ordered WS1.5Se0.5 (space group Pmm2, #25) was studied in DFT-LDA, where its calculated minimum direct band gap equals 1.249 eV.
delafossite copper indium oxide (space group R-3m, #166) ((10-10) in-plane biaxial strain of +1%) was studied in HSEsol, where its calculated minimum direct band gap equals 2.458 eV.